Computed values

| crystal | space group | method | result | measured |
|---|---|---|---|---|
| La₁₇Sc₁₅O₄₈ | P1̄, no. 2 | r2SCAN | density 5.81 g/cc; E_hull (compound itself excluded from the hull) 18 meV per atom | - |
| RhPdPb₄ | I422, no. 97 | r2SCAN | density 12.55 g/cc; E_hull (compound itself excluded from the hull) 18 meV per atom; crystal binding energy relative to isolated atoms 3.62 eV per atom; DOS at EF 0.53 per eV per atom | - |
| Ca2PCl | R-3m | r2SCAN+rVV10 | density 2.43 g/cc; E_hull (compound itself excluded from the hull) 17 meV per atom; crystal binding energy relative to isolated atoms 4.28 eV per atom | - |
| Mg₃Pd₂AuH₃ | P3̄m1, no. 164 | r2SCAN | density 7.41 g/cc; E_hull (compound itself excluded from the hull) 54 meV per atom; crystal binding energy relative to isolated atoms 3.04 eV per atom; DOS at EF 0.17 per eV per atom | - |
| WAsSe | R3̄m, no. 166 | r2SCAN | density 9.10 g/cc; E_hull (compound itself excluded from the hull) 58 meV per atom; crystal binding energy relative to isolated atoms 4.74 eV per atom | - |
| TlAlMo₂O₈ | P3̄m1, no. 164 | r2SCAN | density 4.63 g/cc; E_hull (compound itself excluded from the hull) -13 meV per atom; crystal binding energy relative to isolated atoms 5.56 eV per atom | - |
| Na₂PdZnH₆ | Fm3̄m, no. 225 | PBEsol | density 3.95 g/cc; DOS at EF 0.11 per eV per atom | - |
| Cu₂Th₃P₂O₄ | I4/mmm, no. 139 | r2SCAN | density 9.28 g/cc; E_hull (compound itself excluded from the hull) 4 meV per atom; crystal binding energy relative to isolated atoms 6.70 eV per atom; DOS at EF 0.01 per eV per atom | - |
| AgCuI₂ | I4̄2d, no. 122 | r2SCAN+D4 | density 5.77 g/cc; E_hull (compound itself excluded from the hull) 20 meV per atom | - |
| PdPbSb | F4̄3m, no. 216 | r2SCAN | density 9.72 g/cc; crystal binding energy relative to isolated atoms 3.38 eV per atom; DOS at EF 0.72 per eV per atom | - |
| Sc₃Ti₂Sb₃ | P6₃/mcm, no. 193 | PBEsol | density 6.10 g/cc; DOS at EF 0.54 per eV per atom | - |
| HfSnO₃ | R3̄, no. 148 | r2SCAN+rVV10 | density 6.74 g/cc; crystal binding energy relative to isolated atoms 6.50 eV per atom | - |
| NaAg₃O₂ | Ibam, no. 72 | r2SCAN | density 6.61 g/cc; E_hull (compound itself excluded from the hull) -25 meV per atom; crystal binding energy relative to isolated atoms 3.13 eV per atom | - |
| Mn3SnH | Pm-3m | r2SCAN | density 7.28 g/cc; E_hull (compound itself excluded from the hull) -45 meV per atom; crystal binding energy relative to isolated atoms 3.16 eV per atom; DOS at EF 0.30 per eV per atom | - |
| PtAu₂Te₆ | P3̄1m, no. 162 | r2SCAN+rVV10 | density 9.80 g/cc; E_hull (compound itself excluded from the hull) 7 meV per atom; crystal binding energy relative to isolated atoms 3.38 eV per atom; DOS at EF 0.39 per eV per atom | - |
| Zr(SeO₃)₂ | P2₁, no. 4 | r2SCAN | density 3.96 g/cc; E_hull (compound itself excluded from the hull) 11 meV per atom; crystal binding energy relative to isolated atoms 4.86 eV per atom | Zr(SeO3)2 (phase not stated): density = 4.3 g/cm³ |